{"compound": "Bi3Te2Se", "space_group": "P-3m1", "method": "r2SCAN+rVV10", "distance between the nearest bismuth and selenium atoms [Å]": 2.89, "shortest Bi–Bi distance [Å]": 3.03, "distance between the nearest bismuth and tellurium atoms [Å]": 3.07}
{"compound": "monoclinic ordered Ba3BiSb0.5P0.5", "space_group": "P21/c", "method": "r2SCAN+rVV10", "distance between the nearest barium and phosphorus atoms [Å]": 3.15, "distance between the nearest barium and antimony atoms [Å]": 3.37, "distance between the nearest barium and bismuth atoms [Å]": 3.51}
{"compound": "cubic YScIr4", "space_group": "F-43m", "method": "r²SCAN", "shortest Ir–Ir distance [Å]": 2.63, "distance between the nearest scandium and iridium atoms [Å]": 3.09, "distance between the nearest yttrium and iridium atoms [Å]": 3.09}
{"compound": "Sc4ZrRh", "space_group": "P4/mmm", "method": "r²SCAN", "distance between the nearest scandium and rhodium atoms [Å]": 2.79, "distance between the nearest scandium and zirconium atoms [Å]": 3.19}